Simulation summary

When Ru substituting for Ni at the Σ3 (111)[1-10] symmetric tilt grain boundary in CsCl-type NiAl (substituting for Ni 2.6 Å from the boundary plane, one solute atom per 0.57 nm²) is calculated with r2SCAN meta-GGA (remark: not checked against measurements), the bulk-to-segregation-site energy difference for the solute, substitutional in bulk NiAl as reference (negative = exothermic segregation) is -0.18 eV.